DFT results

crystal	symmetry	theory	calculated Eg [eV]
Rb3K2AuSb2	R-3m	DFT-HSE06	1.6